Compound	Functional	Remark	Result
gas-phase reaction ZnCl(NHiPr) → ZnCl + NHiPr	CCSD(T)//PBE0-D3(BJ)	not checked against measurements	bond dissociation energy at 298 K (as an enthalpy) 337.4 kJ mol⁻¹
gas-phase reaction TiH(NMe2)3 → Ti(NMe2)3 + H	PBE0-D3(BJ)	not checked against measurements	bond dissociation energy at 298 K (as an enthalpy) 271.0 kJ mol⁻¹; reaction entropy at a temperature of 298 K and a pressure of 1 bar 119 J/(mol K)
gas-phase reaction PdCl2(PMe3)2 → PdCl(PMe3)2 + Cl	ωB97M(2)//PBE0-D3(BJ)	not checked against measurements	bond dissociation energy at 298 K (as an enthalpy) 368.3 kJ mol⁻¹
gas-phase reaction MgPhCl → MgCl + Ph	ωB97M-V//PBE0-D3(BJ)	not checked against measurements	bond dissociation energy at 298 K (as an enthalpy) 310.6 kJ mol⁻¹; G(products) − G(reactants) at 298 K and 1 bar 264 kJ mol⁻¹; G(products) − G(reactants) at 500 K and 1 bar 231 kJ mol⁻¹; G(products) − G(reactants) at 700 K and 1 bar 198 kJ mol⁻¹
gas-phase reaction MoCl5(OSiMe3) → MoCl5 + OSiMe3	ωB97M(2)//PBE0-D3(BJ)	not checked against measurements	bond dissociation energy at 298 K (as an enthalpy) 266.7 kJ mol⁻¹
gas-phase reaction SnCl(NH2)3 → SnCl(NH2)2 + NH2	r2SCAN-D4//PBE0-D3(BJ)	not checked against measurements	bond dissociation energy at 298 K (as an enthalpy) 273.9 kJ mol⁻¹
the gas-phase reaction Sb(NHMe)3 → Sb(NHMe)2 + NHMe	ωB97M-V//PBE0-D3(BJ)	not checked against measurements	bond dissociation energy at 298 K (as an enthalpy) 256.0 kJ mol⁻¹; G(products) − G(reactants) at 298 K and 1 bar 202 kJ mol⁻¹; G(products) − G(reactants) at 500 K and 1 bar 164 kJ mol⁻¹; G(products) − G(reactants) at 700 K and 1 bar 127 kJ mol⁻¹
gas-phase reaction TeH(NEtMe) → TeH + NEtMe	ωB97M-V//PBE0-D3(BJ)	not checked against measurements; spin-orbit coupling is treated only roughly	bond dissociation energy at 298 K (as an enthalpy) 159.7 kJ mol⁻¹; G(products) − G(reactants) at 298 K and 1 bar 112 kJ mol⁻¹; G(products) − G(reactants) at 500 K and 1 bar 80 kJ mol⁻¹; G(products) − G(reactants) at 700 K and 1 bar 49 kJ mol⁻¹
gas-phase reaction TaCl(OiPr)4 → Ta(OiPr)4 + Cl	ωB97M(2)//PBE0-D3(BJ)	-	bond dissociation energy at 298 K (as an enthalpy) 465.4 kJ mol⁻¹
gas-phase reaction V(nPr)4 → V(nPr)3 + nPr	r2SCAN-D4//PBE0-D3(BJ)	-	bond dissociation energy at 298 K (as an enthalpy) 189.9 kJ mol⁻¹
gas-phase reaction HfCl2 → HfCl + Cl	r2SCAN-D4//PBE0-D3(BJ)	not checked against measurements; spin-orbit coupling is treated only roughly; the program warned about an electronic state	bond dissociation energy at 298 K (as an enthalpy) 532.3 kJ mol⁻¹
the gas-phase reaction Mo(NEtMe)6 → Mo(NEtMe)5 + NEtMe	r2SCAN-D4//PBE0-D3(BJ)	not checked against measurements; the functionals disagree widely	bond dissociation energy at 298 K (as an enthalpy) 155.2 kJ mol⁻¹